Relaxed structures from a DFT study of interstitial N at the threading screw (c-type) dislocation in AlN (P63mc)

They can include metastable forms and reference structures, such as a clean host or a free molecule. Learned potentials proposed many of the starting structures, and made any amorphous part.

The defect in the dipole's cell (Al336N337, net moment 1 μB), relaxed in r2SCAN:
673
Lattice="17.0646 -18.8737 2.4891 20.2065 18.8737 -2.4891 0 0 9.9566" pbc="T T T"
N 26.646 11.677 -1.416
N 17.378 11.676 -1.338
N 15.841 14.338 -1.336
N 20.46 11.694 -1.21
N 23.554 11.694 -1.237
N 18.912 14.409 -1.118
N 22.01 14.404 -1.06
Al 14.229 9.895 -1.025
Al 26.671 9.876 -0.868
Al 15.798 7.225 -0.821
Al 17.35 9.886 -0.768
Al 15.796 12.547 -0.838
N 20.454 17.112 -0.82
Al 25.109 7.191 -0.731
Al 20.451 9.889 -0.653
Al 23.559 9.889 -0.686
Al 25.121 12.576 -0.677
Al 18.896 7.191 -0.641
Al 22.003 7.191 -0.609
Al 18.899 12.588 -0.634
Al 22.009 12.585 -0.58
Al 17.341 4.505 -0.547
Al 23.558 4.494 -0.492
Al 17.337 15.28 -0.544
Al 20.445 4.498 -0.45
Al 20.455 15.28 -0.408
Al 18.894 1.809 -0.217
Al 22 1.805 -0.198
N 31.263 1.777 -0.165
N 4.921 4.511 -0.117
Al 23.513 -0.883 0.145
Al 1.813 0.885 0.069
Al 4.905 0.884 0.078
Al 35.982 0.88 0.098
N 7.984 4.621 0.091
Al 14.115 -0.923 0.205
Al 32.88 0.842 0.187
Al 7.944 0.929 0.244
N 9.335 2.08 0.17
N 32.838 4.501 0.181
Al 26.55 -0.916 0.345
N 30.062 1.264 0.335
N 9.6 7.214 0.401
Al 15.767 -3.581 0.5
Al 25.075 -3.587 0.549
Al 6.46 3.599 0.473
N 11.156 9.901 0.546
N 11.068 -4.507 0.601
N 11.159 4.51 0.588
N 29.78 -4.489 0.672
Al 29.691 -1.397 0.68
Al 11.062 1.5 0.673
N 29.695 4.455 0.686
Al 12.666 -3.532 0.827
Al 7.982 6.355 0.805
N 12.709 7.21 0.761
Al 26.607 -6.326 0.902
Al 31.34 3.603 0.914
Al 9.45 3.777 0.879
N 28.186 7.18 0.893
N 14.258 9.904 0.877
Al 28.084 -3.72 0.973
N 12.869 1.964 1.041
N 26.635 9.872 1.032
N 7.98 -4.49 1.054
N 31.493 -1.925 1.051
N 14.277 4.557 1.101
N 15.814 7.213 1.08
N 17.361 9.901 1.131
N 15.809 12.601 1.057
Al 11.132 -6.29 1.18
N 9.564 -1.74 1.219
N 26.579 4.516 1.156
Al 11.118 6.31 1.167
N 25.069 7.198 1.165
N 20.448 9.897 1.247
N 23.538 9.9 1.214
N 25.094 12.594 1.225
Al 9.573 -8.998 1.322
Al 29.739 -6.286 1.267
N 4.905 -4.478 1.341
Al 29.774 6.263 1.283
N 18.896 7.184 1.259
N 21.987 7.188 1.292
Al 12.672 9.004 1.318
N 18.907 12.61 1.265
N 21.999 12.604 1.32
N 17.356 15.321 1.348
N 17.338 4.475 1.352
N 23.521 4.482 1.41
Al 9.567 -3.621 1.509
N 6.434 -1.776 1.521
N 27.903 1.807 1.517
N 20.43 4.475 1.451
Al 28.223 8.974 1.474
Al 14.221 11.695 1.468
N 20.455 15.307 1.49
Al 8.019 -6.305 1.552
Al 31.32 -3.647 1.595
N 34.399 -1.733 1.592
N 15.76 1.748 1.588
N 24.988 1.772 1.615
Al 12.701 3.684 1.561
Al 14.233 6.347 1.578
Al 15.785 9.01 1.62
N 3.354 -1.769 1.655
N 18.864 1.769 1.684
N 21.954 1.77 1.704
Al 28.125 3.654 1.681
Al 26.641 6.314 1.663
Al 25.099 8.989 1.728
Al 26.655 11.648 1.667
Al 17.341 11.689 1.739
Al 15.775 14.386 1.711
Al 17.33 6.298 1.819
Al 18.891 8.99 1.801
Al 21.997 8.991 1.84
Al 23.554 11.686 1.841
Al 6.472 -3.611 1.911
Al 15.766 3.607 1.922
Al 20.438 6.294 1.924
Al 23.543 6.297 1.88
Al 20.446 11.689 1.865
N 17.295 -0.931 2.002
N 20.414 -0.925 2
N 1.804 0.927 1.969
N 4.906 0.931 1.984
N 35.953 0.938 1.992
Al 25.077 3.604 1.999
Al 18.887 14.387 1.957
Al 22.004 14.38 2.016
Al 3.361 -3.6 2.065
N 14.089 -0.978 2.125
N 23.512 -0.932 2.051
Al 29.325 0.795 2.124
N 7.948 0.94 2.108
N 32.74 0.994 2.095
Al 18.874 3.601 2.088
Al 21.979 3.6 2.112
Al 7.888 -0.887 2.217
N 26.551 -0.942 2.208
Al 32.759 -0.934 2.206
Al 10.677 -0.723 2.198
Al 14.129 0.947 2.194
N 18.877 -14.372 2.316
N 18.868 -3.612 2.27
N 21.981 -3.614 2.296
Al 4.898 -0.911 2.325
Al 35.957 -0.904 2.342
Al 17.305 0.909 2.347
Al 26.443 0.886 2.348
Al 20.446 17.071 2.252
N 15.754 -14.371 2.4
N 20.429 -6.294 2.447
N 15.75 -3.62 2.395
Al 1.803 -0.908 2.357
Al 20.411 0.909 2.389
Al 23.486 0.908 2.398
N 10.971 0.994 2.43
N 6.477 3.623 2.379
N 17.321 -11.686 2.504
N 20.432 -11.675 2.478
N 18.876 -8.988 2.519
N 17.318 -6.3 2.495
N 23.544 -6.299 2.548
N 25.091 -3.621 2.454
N 29.576 -0.951 2.464
N 23.527 -11.64 2.602
N 15.768 -9.003 2.629
N 21.983 -8.974 2.555
N 14.205 -11.679 2.682
N 25.103 -8.986 2.739
N 14.207 -6.343 2.693
N 12.637 -3.685 2.732
Al 15.737 -1.769 2.735
Al 18.862 -1.782 2.678
Al 21.966 -1.785 2.706
Al 3.36 1.784 2.659
Al 34.396 1.776 2.738
N 9.555 3.699 2.738
N 8.027 6.331 2.705
Al 20.429 -15.292 2.842
N 26.651 -6.31 2.802
N 28.18 -3.658 2.843
Al 25.051 -1.789 2.846
Al 6.439 1.787 2.766
N 31.31 3.701 2.78
Al 17.329 -15.291 2.853
N 12.642 -9 2.884
Al 20.425 -4.478 2.926
Al 14.229 -15.293 3.013
Al 18.883 -12.594 3.022
N 11.074 -11.695 2.995
Al 17.326 -4.48 2.974
Al 23.527 -4.482 3.02
Al 9.494 1.852 3.039
Al 4.914 4.489 2.958
Al 15.783 -12.594 3.122
Al 21.976 -12.583 3.074
Al 17.338 -9.897 3.14
Al 20.431 -9.884 3.106
Al 18.882 -7.183 3.074
Al 21.977 -7.174 3.106
N 11.085 -6.308 3.081
Al 28.15 -1.801 3.142
N 11.159 6.283 3.068
Al 23.518 -9.864 3.225
N 9.535 -8.998 3.22
Al 15.792 -7.206 3.194
N 29.779 -6.269 3.168
Al 14.242 -4.542 3.179
Al 7.98 4.527 3.223
Al 32.913 4.543 3.245
N 29.741 6.3 3.183
N 12.709 8.978 3.218
Al 14.234 -9.891 3.321
Al 25.074 -7.188 3.288
Al 26.604 -4.502 3.307
Al 12.727 -1.962 3.32
Al 31.371 1.962 3.332
Al 12.68 -12.581 3.369
N 9.426 -3.728 3.379
N 28.193 8.985 3.374
N 14.266 11.677 3.367
Al 26.635 -9.869 3.477
Al 12.68 -7.207 3.477
N 7.959 -6.334 3.452
N 31.312 -3.52 3.497
N 12.669 3.525 3.459
N 28.07 3.783 3.527
N 14.248 6.275 3.473
Al 9.567 7.2 3.472
N 15.809 8.979 3.519
Al 11.122 -9.905 3.623
Al 28.187 -7.176 3.588
N 26.598 6.343 3.563
N 25.078 9 3.628
Al 11.125 9.897 3.626
N 17.376 11.674 3.634
N 26.637 11.668 3.568
N 15.857 14.362 3.594
Al 11.102 -4.518 3.666
Al 11.075 4.502 3.686
N 17.346 6.27 3.718
N 18.907 8.975 3.7
N 21.996 8.985 3.741
N 23.55 11.701 3.742
Al 9.568 -7.215 3.838
Al 29.708 -4.481 3.758
N 6.432 -3.578 3.821
N 10.965 -1.376 3.798
N 29.626 1.415 3.77
N 15.783 3.563 3.813
Al 29.751 4.521 3.775
N 20.442 6.273 3.823
N 23.53 6.281 3.783
N 20.46 11.691 3.767
N 25.069 3.58 3.909
Al 12.663 7.196 3.851
N 18.92 14.396 3.86
N 22.015 14.405 3.918
N 3.343 -3.572 3.965
N 18.881 3.573 3.986
N 21.976 3.573 4.012
Al 28.215 7.199 3.962
Al 14.227 9.887 3.957
N 7.908 -0.869 4.064
N 32.789 -0.835 4.116
N 14.121 0.865 4.109
Al 26.662 9.874 4.114
Al 15.8 12.562 4.122
Al 7.97 -4.598 4.17
Al 9.29 -2.058 4.201
N 4.886 -0.876 4.225
N 35.958 -0.869 4.235
N 17.303 0.876 4.24
N 26.525 0.859 4.189
Al 27.935 2.046 4.227
Al 14.196 4.49 4.155
Al 15.775 7.193 4.157
Al 17.342 9.879 4.207
N 20.477 17.106 4.154
Al 31.154 -1.782 4.3
N 1.799 -0.877 4.255
N 20.418 0.879 4.288
N 23.507 0.878 4.3
Al 12.456 1.768 4.268
Al 26.595 4.605 4.287
Al 18.883 7.187 4.335
Al 25.083 7.224 4.252
Al 20.446 9.888 4.325
Al 23.549 9.899 4.294
Al 18.9 12.579 4.343
Al 25.12 12.581 4.302
Al 4.904 -4.504 4.419
Al 17.31 4.495 4.428
Al 21.99 7.195 4.37
Al 22.007 12.587 4.399
Al 17.353 15.262 4.433
Al 20.428 4.497 4.528
Al 23.533 4.502 4.486
N 15.804 -1.825 4.631
N 18.892 -1.811 4.577
N 22.007 -1.81 4.606
Al 34.362 -1.794 4.623
N 3.392 1.812 4.559
Al 15.703 1.803 4.607
N 34.481 1.837 4.626
Al 20.463 15.276 4.567
N 20.433 -15.26 4.742
Al 3.351 -1.808 4.739
Al 6.436 -1.81 4.657
N 25.152 -1.81 4.748
N 6.526 1.811 4.667
N 17.321 -15.257 4.752
N 20.444 -4.496 4.827
Al 18.856 1.807 4.755
Al 21.967 1.808 4.79
Al 25.06 1.808 4.756
N 14.204 -15.246 4.904
N 18.884 -12.575 4.922
N 17.333 -4.507 4.873
N 23.568 -4.497 4.923
N 9.706 1.858 4.897
N 4.947 4.502 4.861
N 15.769 -12.571 5.02
N 21.992 -12.567 4.975
N 17.334 -9.894 5.04
N 20.44 -9.88 5.007
N 18.887 -7.192 4.975
N 21.999 -7.183 5.007
N 28.381 -1.811 5.045
Al 1.834 0.886 5.046
N 23.547 -9.869 5.124
N 15.791 -7.227 5.093
N 14.267 -4.617 5.075
Al 17.346 -0.883 5.074
Al 20.443 -0.884 5.078
Al 23.56 -0.882 5.131
Al 4.944 0.881 5.067
Al 36.017 0.888 5.065
N 31.608 2.108 5.149
N 8.063 4.519 5.113
N 32.929 4.632 5.134
Al 17.319 -17.088 5.152
N 14.216 -9.876 5.218
N 25.114 -7.193 5.186
N 26.691 -4.504 5.199
N 12.912 -2.077 5.154
Al 14.305 -0.927 5.231
Al 8.136 0.923 5.173
Al 32.984 0.938 5.221
N 12.662 -12.534 5.257
Al 18.89 -3.577 5.349
Al 26.751 -0.894 5.266
Al 18.883 -14.392 5.394
N 26.67 -9.882 5.375
N 12.651 -7.209 5.379
Al 21.995 -3.577 5.374
N 9.613 7.2 5.37
Al 15.784 -14.392 5.481
N 11.095 -9.891 5.522
N 28.236 -7.195 5.487
Al 20.438 -6.274 5.526
Al 15.793 -3.596 5.461
Al 25.104 -3.574 5.546
Al 6.485 3.582 5.468
N 11.158 9.889 5.525
Al 17.341 -11.694 5.583
Al 20.433 -11.684 5.556
Al 18.888 -8.983 5.596
Al 21.981 -8.971 5.636
Al 17.343 -6.285 5.57
Al 23.541 -6.273 5.63
N 11.09 -4.507 5.566
Al 29.872 1.467 5.595
N 11.181 4.505 5.579
Al 23.518 -11.665 5.69
Al 15.801 -9.001 5.709
N 9.54 -7.205 5.739
N 29.815 -4.505 5.653
Al 11.184 -1.501 5.651
N 29.753 4.512 5.668
N 12.706 7.195 5.747
Al 14.244 -11.671 5.757
Al 25.085 -8.978 5.818
Al 14.27 -6.35 5.785
Al 9.584 3.53 5.801
Al 8.023 6.298 5.776
Al 26.644 -6.282 5.874
Al 12.8 -3.774 5.861
Al 28.216 -3.529 5.888
Al 31.459 3.779 5.907
N 28.191 7.202 5.865
N 14.261 9.885 5.855
Al 12.682 -8.997 5.962
N 9.376 -1.963 6.014
N 14.266 4.487 6.037
N 26.646 9.897 6.015
N 15.85 12.539 6.023
Al 11.129 -11.681 6.078
Al 11.131 -6.306 6.145
N 7.968 -4.554 6.074
N 28.064 1.939 6.06
N 15.809 7.189 6.052
N 17.37 9.873 6.106
N 31.396 -1.817 6.209
N 12.681 1.737 6.205
N 26.612 4.546 6.186
Al 11.116 6.288 6.157
N 18.902 7.176 6.236
N 25.079 7.208 6.153
N 20.455 9.892 6.226
N 23.544 9.904 6.194
N 18.92 12.596 6.246
N 25.107 12.606 6.201
Al 9.576 -8.997 6.298
Al 29.739 -6.283 6.259
N 4.905 -4.471 6.319
N 17.341 4.476 6.331
Al 29.782 6.297 6.26
N 21.994 7.184 6.271
Al 12.674 8.991 6.297
N 22.009 12.604 6.299
N 17.386 15.296 6.344
N 20.442 4.472 6.429
N 23.54 4.472 6.387
Al 14.237 11.675 6.436
Al 9.546 -3.683 6.536
Al 31.335 -3.662 6.542
N 34.463 -1.778 6.524
N 15.813 1.776 6.511
Al 12.68 3.62 6.492
Al 14.229 6.302 6.532
Al 28.229 8.991 6.452
N 20.474 15.304 6.467
Al 8.013 -6.344 6.554
N 3.374 -1.766 6.64
N 6.483 -1.747 6.554
Al 28.19 3.64 6.62
Al 15.786 8.99 6.594
Al 26.678 11.683 6.645
N 18.892 1.771 6.656
N 21.998 1.769 6.689
N 25.126 1.752 6.651
Al 26.658 6.336 6.662
Al 25.109 9.002 6.71
Al 17.364 11.653 6.718
Al 15.848 14.282 6.718
Al 17.333 6.296 6.797
Al 18.9 8.979 6.78
Al 22.005 8.989 6.819
Al 20.46 11.683 6.845
Al 23.567 11.691 6.819
Al 6.479 -3.605 6.89
N 1.841 0.926 6.947
Al 15.775 3.611 6.899
Al 20.445 6.29 6.902
Al 23.554 6.294 6.858
Al 18.917 14.373 6.938
N 17.349 -17.055 7.049
Al 3.367 -3.598 7.047
N 17.343 -0.93 6.98
N 20.447 -0.924 6.978
N 23.568 -0.929 7.024
Al 30.096 -0.883 7.03
N 4.955 0.932 6.962
N 36.027 0.933 6.969
Al 25.111 3.604 6.984
Al 22.022 14.38 6.995
N 14.298 -0.942 7.096
N 33.031 0.93 7.075
N 8.159 0.978 7.093
Al 18.885 3.602 7.063
Al 21.997 3.599 7.095
N 18.886 -3.611 7.25
N 26.771 -0.963 7.183
Al 8.116 -0.945 7.163
Al 32.973 -0.901 7.187
Al 11.578 0.712 7.185
N 30.088 0.832 7.232
Al 14.363 0.886 7.207
Al 20.48 17.068 7.235
N 18.893 -14.371 7.294
N 21.999 -3.611 7.273
Al 1.825 -0.908 7.335
Al 4.938 -0.908 7.308
Al 35.997 -0.909 7.313
Al 17.35 0.912 7.322
Al 26.789 0.963 7.263
N 15.783 -14.359 7.379
N 20.439 -6.295 7.426
N 15.774 -3.622 7.367
N 25.118 -3.612 7.44
N 11.27 -1.004 7.416
Al 20.444 0.91 7.366
Al 23.564 0.91 7.372
N 6.5 3.62 7.363
N 17.333 -11.68 7.483
N 20.444 -11.679 7.458
N 18.885 -8.988 7.497
N 21.994 -8.982 7.535
N 17.33 -6.3 7.471
N 23.553 -6.296 7.529
N 23.552 -11.672 7.586
N 15.78 -8.989 7.609
Al 3.391 1.784 7.634
N 14.232 -11.638 7.656
N 25.107 -8.996 7.715
N 14.225 -6.327 7.686
N 12.695 -3.7 7.721
Al 18.893 -1.781 7.66
Al 22.001 -1.779 7.68
Al 6.514 1.77 7.701
Al 34.508 1.788 7.744
N 9.613 3.683 7.706
N 8.04 6.341 7.667
Al 17.345 -15.29 7.832
Al 20.446 -15.294 7.819
N 26.661 -6.331 7.766
N 28.226 -3.681 7.787
Al 15.811 -1.786 7.756
Al 25.127 -1.758 7.779
N 31.356 3.645 7.773
N 12.649 -8.983 7.863
Al 17.341 -4.483 7.949
Al 20.439 -4.477 7.904
Al 31.454 1.769 7.853
Al 4.926 4.482 7.94
Al 14.249 -15.273 7.973
Al 18.892 -12.593 8.001
N 11.093 -11.663 7.983
N 11.09 -6.281 8.046
Al 23.542 -4.474 8
Al 12.755 -1.854 8.025
Al 15.793 -12.582 8.096
Al 21.988 -12.592 8.055
Al 17.344 -9.892 8.12
Al 20.437 -9.887 8.085
Al 18.89 -7.183 8.053
Al 21.985 -7.177 8.084
N 11.163 6.305 8.059
Al 23.53 -9.883 8.201
N 9.54 -8.973 8.199
Al 15.804 -7.198 8.182
N 29.783 -6.295 8.161
Al 14.272 -4.524 8.207
Al 26.626 -4.529 8.243
Al 8.009 4.541 8.152
Al 32.923 4.503 8.241
N 29.739 6.251 8.163
N 12.712 8.991 8.196
Al 14.246 -9.867 8.302
Al 25.079 -7.197 8.259
Al 9.525 1.961 8.294
N 14.267 11.681 8.337
Al 12.718 -12.519 8.357
N 7.999 -6.274 8.449
N 31.455 -3.74 8.415
N 9.579 -3.526 8.434
Al 28.119 -1.948 8.366
N 12.821 3.725 8.361
N 14.288 6.331 8.433
N 28.197 8.969 8.353
Al 26.637 -9.884 8.452
Al 12.684 -7.192 8.451
N 28.189 3.481 8.541
Al 9.569 7.204 8.456
N 15.819 8.999 8.495
Al 11.127 -9.882 8.605
Al 28.189 -7.189 8.572
Al 11.146 4.518 8.645
N 26.642 6.274 8.555
N 25.094 8.982 8.607
Al 11.123 9.894 8.603
Al 11.174 -4.5 8.664
Al 29.766 -4.497 8.726
N 29.899 -1.411 8.733
Al 29.796 4.45 8.735
N 17.359 6.28 8.699
N 18.913 8.977 8.681
N 22.002 8.983 8.719
Al 9.586 -7.192 8.829
N 6.464 -3.562 8.781
N 11.284 1.37 8.78
N 15.814 3.577 8.809
N 20.452 6.273 8.802
N 23.544 6.271 8.756
Al 12.679 7.212 8.817
N 3.365 -3.571 8.946
N 25.088 3.562 8.876
N 18.901 3.574 8.962
N 21.994 3.573 8.992
Al 28.23 7.178 8.951
Al 8.051 -4.489 9.128
N 8.125 -0.865 9.078
N 32.978 -0.866 9.051
N 14.34 0.867 9.054
Al 31.568 -2.044 9.187
Al 9.792 -1.766 9.234
N 1.826 -0.877 9.234
N 4.943 -0.875 9.201
N 36.004 -0.874 9.216
N 17.36 0.877 9.221
N 26.718 0.851 9.192
Al 12.958 2.057 9.185
Al 26.674 4.486 9.227
Al 14.277 4.597 9.154
N 20.444 0.879 9.264
N 23.549 0.871 9.261
Al 4.935 -4.492 9.395
N 3.361 1.814 9.533
Al 6.543 -1.802 9.574
N 18.862 -1.809 9.56
N 21.974 -1.812 9.579
Al 34.453 -1.814 9.648
N 6.446 1.827 9.596
Al 15.81 1.809 9.649
Al 28.272 1.796 9.579
N 34.395 1.817 9.649
N 17.338 -15.256 9.733
N 20.448 -15.259 9.719
Al 3.389 -1.805 9.71
N 15.725 -1.81 9.658
N 25.061 -1.821 9.675
Al 25.133 1.795 9.671
N 20.427 -4.496 9.804
N 14.233 -15.249 9.878
N 18.886 -12.572 9.901
N 17.306 -4.499 9.851
N 23.541 -4.505 9.899
N 12.544 -1.86 9.883
N 15.773 -12.566 9.997
N 21.995 -12.572 9.955
N 17.326 -9.884 10.02
N 20.436 -9.88 9.986
N 18.875 -7.189 9.954
N 21.987 -7.186 9.983
Al 17.36 -17.088 10.132
N 23.541 -9.876 10.098
N 15.765 -7.199 10.079
N 26.618 -4.591 10.142
N 14.188 -4.519 10.098
Al 17.307 -0.88 10.063
Al 20.42 -0.884 10.056
N 14.209 -9.877 10.201
N 25.091 -7.218 10.159
N 27.966 -2.031 10.193
N 12.667 -12.559 10.257
N 12.636 -7.203 10.35
Al 18.873 -3.577 10.327
Al 18.894 -14.39 10.372
N 26.667 -9.882 10.354
Al 21.977 -3.578 10.351
Al 15.797 -14.384 10.453
Al 20.435 -11.685 10.534
N 11.09 -9.9 10.504
N 28.222 -7.198 10.473
Al 20.429 -6.274 10.503
Al 17.34 -11.688 10.56
Al 18.884 -8.98 10.575
Al 21.977 -8.973 10.612
Al 17.33 -6.278 10.553
Al 23.528 -6.28 10.604
Al 14.245 -11.676 10.741
Al 23.523 -11.668 10.659
Al 15.789 -8.987 10.689
N 9.542 -7.201 10.726
Al 25.074 -8.991 10.795
Al 14.228 -6.298 10.758
Al 12.676 -8.993 10.941
Al 11.124 -11.699 11.053
N 17.318 -17.059 12.034
